DFT results

ZnCu3 (space group Fm-3m) by r2SCAN (remark: without LO-TO splitting) -> maximum zone-center phonon frequency (no LO-TO splitting) 229 cm-1